| Compound | Symmetry | Theory | Result |
|---|---|---|---|
| Sr₂RhPaO₆ | Fm-3m, No. 225 | r2SCAN + spin-orbit coupling | valence spin splitting 0.00 meV; valence spin splitting coefficient α 0.00 eV Å; conduction spin splitting 0.00 meV; conduction spin splitting coefficient α 0.00 eV Å |
| La4Bi2PTe | P2/m | r2SCAN+rVV10 | resistivity times mean free path along worst axis 35.7 ×10⁻¹⁶ Ω m² |
| BaMgSnSb₂ | Cmc2₁, No. 36 | r2SCAN+rVV10 | interband ε2 (3 eV) 17; interband ε2 (5 eV) 7.8 |
| Ba₆InI₅ | C2/m, No. 12 | r2SCAN+rVV10 | formation energy -1.5 eV per atom |
| K₂SiTe₃O₁₂ | R-3m, No. 166 | r²SCAN | electrons per atom (filled shells, K 3p) 6.0; band centre from the valence band top (filled shells, K 3p) -11.51 eV; electrons per atom (filled shells, Si 3p) 0.9; band centre from the valence band top (filled shells, Si 3p) -5.72 eV; electrons per atom (filled shells, Te 5s) 0.7; band centre from the valence band top (filled shells, Te 5s) -10.35 eV |
| Sr₃Zn₄Si₄ | Immm, No. 71 | r²SCAN | interband ε2 (3 eV) 15; interband ε2 (5 eV) 7.4 |
| Sr₂PtBr | P2₁/m, No. 11 | r2SCAN+rVV10 | colour CIELAB (L*) 62; colour CIELAB (a*) 0.00; colour CIELAB (b*) 3; colour CIELAB (C*) 3 |
| K₃PdH₅ | P4/mbm, No. 127 | r²SCAN | electrons per atom (filled shells, K 3p) 6.0; band centre from the valence band top (filled shells, K 3p) -13.00 eV; electrons per atom (filled shells, Pd 4d) 9.3; band centre from the valence band top (filled shells, Pd 4d) -1.54 eV; electrons per atom (filled shells, H 1s) 1.4; band centre from the valence band top (filled shells, H 1s) -1.73 eV |